DFT results

Task: estimate the DFT-r2SCAN result for Zr₃Co₂RhGa₃ in No. 189.
Answer: N(E_F) 0.61 per eV per atom

Q: What does DFT-r2SCAN give for half-Heusler DyNiBi?
A: The Bi 6p orbital occupancy per atom is 3.7 and the centre of gravity of the occupied Bi 6p states with respect to the top of the valence band is -3.25 eV.

Task: estimate the r²SCAN+U shifted to the HSE06 gap result for YCrO4 in I4122.
Answer: calculated optical absorption onset relative to E_g 0.32 eV, direct-transition absorption onset at α = 10 × 10⁴ cm⁻¹ 2.34 eV, 589 nm absorption coefficient due to k-conserving transitions 0.00 per μm and ideal solar cell efficiency for a 0.5 μm thick absorber with direct absorption only 9.4 %

Q: What does DFT-r2SCAN give for Zn₃In in No. 63?
A: The unscreened Drude plasma energy is 8.53 eV, the minimum unscreened plasma energy over polarizations is 7.60 eV, the lowest plasmon energy is 11.54 eV, the localised surface plasmon Q factor (−ε_1/ε_2) for 633 nm light is 1.0, the solar absorptance of an opaque sample is 16 % and the daylight transmittance of a 10 nm film is 8 %.

Q: What does DFT-r2SCAN give for La3RhPd2 in Cmmm?
A: The d_NN(La–Rh) is 3.05 Å and the d_NN(La–Pd) is 3.11 Å.

Task: estimate the DFT-r2SCAN result for CoGaSn in No. 139.
Answer: net magnetic moment μ 0.0 μB/atom

Task: estimate the r²SCAN+rVV10 result for C₂H₅Cl₃O in No. 29.
Answer: band gap pressure coefficient -27.7 meV/GPa, calculated ∂E_g/∂(ln V) 0.24 eV, calculated volume deformation potential of the minimum direct band gap 0.23 eV and B 8.6 GPa

Q: What does DFT-r2SCAN give for Ce5Ir4 in Pnma?
A: The net magnetic moment μ is 0.4 μB/atom.

Q: What does r²SCAN+rVV10 give for Rb₃AgS₂ in No. 167?
A: The bulk modulus is 21 GPa.

Task: estimate the DFT-r2SCAN result for SrCaSi in No. 129.
Answer: absolute value of the nuclear quadrupole coupling constant of calcium 0.603 MHz, highest Ca NQR frequency 0.129 MHz, principal component of the electric field gradient at the silicon site 0.125 ×10²¹ V/m² and EFG asymmetry (Si) 0.00

Q: What does r²SCAN+rVV10 give for RuBrF3 in Cmmm?
A: The net magnetic moment μ is 0.0 μB/atom.

Q: What does r²SCAN+U+rVV10 give for MgInVCl₆ in No. 5?
A: The V atomic magnetic moment μ(V) is 1.77 μ_B.

Q: What does DFT-r2SCAN give for ScZrS₂ in No. 160?
A: The interband part of Im ε(ω) at a photon energy of 3 eV is 5.0 and the interband part of Im ε(ω) at a photon energy of 5 eV is 5.2.

Q: What does DFT-r2SCAN give for epsilon-Fe₂N?
A: The shear elastic modulus is 88.7 GPa, the E is 227 GPa, the negative ratio of transverse to axial strain is 0.28, the calculated density is 6.90 g cm⁻³, the B is 171 GPa and the universal anisotropy index A^U is 0.02.
When Fe2N (phase not stated) is measured, the density is 7.08 g/cm³ (X-ray density). When Fe2N (ζ, Pbcn) is measured, the bulk modulus is 162 GPa.

Q: What does DFT-r2SCAN give for Mg₃Pt₄Zn in No. 139?
A: The calculated band gap including spin-orbit coupling is 0.00 eV.

Task: estimate the DFT-r2SCAN result for Li3Sc2HfS6 in C2/m.
Answer: intensity reflection coefficient at 450 nm 24 %, intensity reflection coefficient at 550 nm 19 %, intensity reflection coefficient at 633 nm 16 % and intensity reflection coefficient at 650 nm 15 %